Computed values

the Na + Pt system (two neutral atoms in free space) (lowest electronic state found, relative to the separated-atom limit) was studied in scalar-relativistic Hartree-Fock (remark: not checked against measurements), where its pair interaction energy at an interatomic distance of 0.25 Å equals 8174.7 eV, its pair interaction energy at an interatomic distance of 0.3 Å equals 5220.6 eV, its pair interaction energy at an interatomic distance of 0.35 Å equals 3503.8 eV, its pair interaction energy at an interatomic distance of 0.4 Å equals 2448.1 eV, its pair interaction energy at an interatomic distance of 0.45 Å equals 1753.5 eV and its pair interaction energy at an interatomic distance of 0.5 Å equals 1274.8 eV.
SiH2N(C(CH3)(NCH(CH3)2))(CH(CH3)2) adsorbed on Ni/Si-terminated NiSi(010) (axes b < a < c) was studied in rev-vdW-DF2, where its intra-adsorbate N–Si bond length equals 1.75 angstrom and its longest Si-H bond length in the adsorbate equals 1.63 angstrom.